Within HSE06, C substituting for As (site 3 of 4) in InGa2Al3As6 [R3] (1 in 24) is found to have a computed largest eigenvalue gap in the neighborhood of the Fermi level of 1.625 eV and a computed energy gap between occupied and unoccupied states of 0.000 eV. Within r2SCAN, an Ag2CuIn4(001) slab [C2/m] (16.2 Å slab) is found to have an average nearest-neighbor distance of 2.683 angstrom, a separation of the film's two opposite outermost atomic planes of 14.13 angstrom and a minimum interatomic distance of 2.651 angstrom. a CaCoNiSi2(100) slab [I-4m2] (5.8 Å slab) was studied in rMS-RPBEl, where its computed energy band gap equals 0.0 eV. Within LDA, a BaGeAs2(110) slab [I-42d] (13.2 Å slab) is found to have a conduction band minimum below the vacuum level of 3.4 eV. Within MACE-MPA-0 (machine-learned potential), Hf4AuGeN2 [P-6m2] is found to have a formation energy from the elements of -1.1 eV atom⁻¹. Within r2SCAN+SOC, HfTi4W [Cmmm] is found to have a computed energy band gap of 0.0 eV. Within vdW-DF-cx, a TaIr5(010) slab [Cmmm] (11.6 Å slab) is found to have a density of states within about 0.2 eV of the Fermi energy of 0.919 states/eV per atom. A film, in (110) orientation, of PdNi4 (roughly 8 Å in thickness, a {210} face of the cubic parent, outermost nickel substituted with iron) was studied in r2SCAN, where its magnetic moment equals 1.2 μB/atom. Within GAM, a Ca2Ag(10-10) slab [P-62m] (7.1 Å slab) (remark: doubtful: it includes the strain energy of another functional's geometry) is found to have a specific surface energy of 0.7 J/m2. Within r2SCAN, W2BC2 [Imm2] is found to have an avg. NN distance (C) of 1.657 angstrom. Within HSE06, a 2D slab of ZrTiSnS6 is found to have a computed largest eigenvalue gap in the neighborhood of the Fermi level of 1.388 eV and a computed energy gap between occupied and unoccupied states of 1.388 eV. Within LDA, Sb substituting for S (next to 3 Mg and 3 Pb) in MgPb2S3 [P-3m1] (1 in 12) is found to have a computed energy gap between occupied and unoccupied states of 0.000 eV and a computed largest eigenvalue gap in the neighborhood of the Fermi level of 0.263 eV. a Li2TlMnBr6(100) slab [P-1] (15.6 Å slab) was studied in r2SCAN (remark: doubtful: the cells may differ in a second way, such as a distortion that only some of them made, so their differences needn't come from the stated change), where its IP equals 6.7 eV. Co4Ni3Pt2Cu [Cm] was studied in PBEsol, where its Ni–neighbour distance averaged over the 12 closest atoms equals 2.550 angstrom and its Pt–neighbour distance averaged over the 12 closest atoms equals 2.569 angstrom. Within HSE06, cobalt pyroborate [P-1] is found to have a computed largest eigenvalue gap in the neighborhood of the Fermi level of 4.467 eV, a computed energy gap between occupied and unoccupied states of 4.467 eV and a largest on-site spin moment of 2.706 μ_B. Measurements on bulk GaS (P63/mmc) find a smallest direct gap of 2.83 eV (single crystal, 298 K, peak position, possibly excitonic, reflection peak). Within HSE06+D3(BJ), a sheet of GaS [C2/m] (1 layer) is found to have a computed E_g^dir of 3.382 eV and a harmonic mean of the directional hole effective masses of 1.162 m₀. Within HSE06, an In-on-Zn substitution (next to 4 Te) in ordered ZnSe0.25Te0.75 [Pmm2] (1 in every 16 substituted) is found to have a computed largest eigenvalue gap in the neighborhood of the Fermi level of 1.740 eV and a computed energy gap between occupied and unoccupied states of 0.000 eV. MoRh4 [I4/m] was studied in HSE06, where its density of states within about 0.2 eV of the Fermi energy equals 0.839 states/eV per atom. Within PBEsol, Au2SnSb2 [R-3m] is found to have a min. optical phonon freq. at Γ (imag. as negative) of 52.13 1/cm. Cs2NbSeCl5 [I4mm] was studied in GAM (remark: without LO-TO splitting), where its highest-frequency Γ mode without LO–TO splitting equals 333 1/cm. Within HSE06, a Cu-on-Mg substitution in magnesium metasilicate perovskite (1 in every 8 substituted) is found to have a unit-cell edge length a of 4.922 angstrom, a unit cell dimension b of 6.874 angstrom, a lattice parameter c of 4.787 angstrom, an average distance from the dopant site to its 8 nearest neighbors of 2.255 angstrom and a ΔV_atom/V_atom of 0.200 %. In2SeS4 [C2/m] was studied in MS-PBEl (remark: doubtful: it includes the strain energy of another functional's geometry), where its formation energy from the elements equals -0.2 eV atom⁻¹. Within r2SCAN, a La3RhAg2In3(10-10) slab [P-62m] (19.5 Å slab) is found to have a density of states within about 0.2 eV of the Fermi energy of 0.822 states/eV per atom. a MoNi2(001) slab [Cmcm] (8.3 Å slab) was studied in WC (remark: doubtful: it includes the strain energy of another functional's geometry), where its specific surface energy equals 2.6 J/m2. La2SnO5 [Pbam] was studied in HISS, where its Hill shear modulus equals 75.40 GPa, its VRH Young's modulus equals 197.3 GPa, its ν (Hill average) equals 0.308, its longitudinal wave velocity of the polycrystalline aggregate equals 6.066 km/s, its transverse acoustic velocity v_T in polycrystalline form equals 3.193 km/s and its Debye temperature Θ_D from the average sound velocity equals 447.8 K. a CaTl3(311) slab [Pm-3m] (7.2 Å slab) was studied in PBEsol, where its specific surface energy equals 0.6 J/m2. A neutral Sr interstitial in ordered Sr0.5Ca0.5MoO4 [I-4m2] (36-atom cell, μ_i = μ_i(pure element)) was studied in PBEsol, where its E_form equals -0.2 eV. Within GAM, the (100) surface of Ca2CuF8 [C2/m] (4.4 Å film) is found to have a conduction band minimum below the vacuum level of 6.0 eV. Au3Sb2 [P-3m1] was studied in PBEsol, where its density of states within about 0.2 eV of the Fermi energy equals 0.408 states/eV per atom. an ordered Cd0.2Hg0.8S0.2Se0.8(010) slab [Imm2] (8.6 Å slab) was studied in optB88-vdW, where its IP equals 5.7 eV. Within HSE06, an ordered In0.25Al0.75As0.5Sb0.5(11-20) slab [R3m] (10.6 Å slab) is found to have an average nearest-neighbor distance of 2.546 angstrom, a separation of the film's two opposite outermost atomic planes of 9.293 angstrom and a minimum interatomic distance of 2.429 angstrom. The (001) surface of TiAl [I41/amd] (6.6 Å film) was studied in PET-MAD-S 1.6 (machine-learned potential), where its specific surface energy equals 1.7 J/m2.